Computed values

compound  case  functional  remark  result
tetragonal (P42/nmc) HfO2 with Ca on 6.25% of the cation sites and Ta on 12.5% of the cation sites  stress-free, one quasi-random Hf26Ta4Ca2O64 cell  r²SCAN+rVV10  the tetragonal cell is distorted, and is tetragonal only on average  mean Bader charge on Ta atoms 3.02 e; mean Bader charge on Hf atoms 2.73 e; mean Bader charge on Ca atoms 1.60 e; mean Bader charge on O atoms -1.35 e
antipolar Pbca-HfO₂ with 6.25% of the host cations replaced by magnesium and 12.5% by tantalum  fully relaxed, single Hf₂₆Ta₄Mg₂O₆₄ SQS  r²SCAN+rVV10  -  mean Bader charge on Ta atoms 3.03 e; mean Bader charge on Hf atoms 2.73 e; mean Bader charge on Mg atoms 1.78 e; mean Bader charge on O atoms -1.35 e
strontium and tantalum co-doped tetragonal-phase Hf₀.₅Zr₀.₅O₂ (P42/nmc), at 6.25% and 12.5% of cation sites, respectively  fully relaxed, single Hf₁₃Zr₁₃Ta₄Sr₂O₆₄ SQS  r²SCAN+rVV10  the tetragonal cell is distorted, and is tetragonal only on average  mean Bader charge on Ta atoms 3.03 e; mean Bader charge on Hf atoms 2.73 e; mean Bader charge on Zr atoms 2.70 e; mean Bader charge on Sr atoms 1.59 e; mean Bader charge on O atoms -1.34 e